First-principles data

* Ba4In10Sn13 (space group I-43m): r2SCAN volume 33 Å³/atom